| Compound | Symmetry | System | Method | Remark | Ionisation energy [eV] | measured |
|---|---|---|---|---|---|---|
| Si₃GeSn₂ (1 0 0) | No. 119 | H-capped slab of thickness 8.3 Å | DFT (LDA) | - | 4.5 | - |
| GaTe | - | 2D form | DFT-PBE | - | 5.3 | - |
| BiSbSTe₂ | No. 160 | 2D form, 2-layer | PBEsol+D3(BJ) | doubtful | 4.9 | - |
| BN | P-6m2 | sheet, 5 layers | DFT (LDA) | - | 6.1 | - |
| Nb2O5 | P21/m | sheet, 2 layers | HSE06@PBE | - | 10.4 | Nb2O5 (phase not stated): ionisation energy 7.79 eV |
| ZnSe | - | (11-20) slab, about 8 Å thick, with sulfur in place of the outermost selenium | DFT (LDA) | - | 6.3 | - |
| Mg₄I₅Br₃ | - | 2D form | DFT (LDA) | - | 6.5 | - |
| MgSiO₃ (0 0 1) | No. 12 | t_film = 22.2 Å | DFT-r2SCAN | - | 6.3 | - |
| zinc-blende AlN (1 1 0) | - | t_film = 13.9 Å | DFT-PBEsol | - | 5.7 | AlN (P63mc): ionisation energy 9.5 eV (air-exposed epitaxial film, unchanged after sputter and anneal, synchrotron ARUPS) |
| InGaSb₂ (11-20) | No. 156 | t_film = 6.7 Å | DFT-PBEsol | - | 4.9 | - |
| Ge₂Si (11-20) | No. 156 | H-capped slab of thickness 5.9 Å | DFT-PBE | - | 4.7 | - |
| Si₅CGe₄ (11-20) | No. 160 | t_film = 3.8 Å | DFT-r2SCAN | - | 5.2 | - |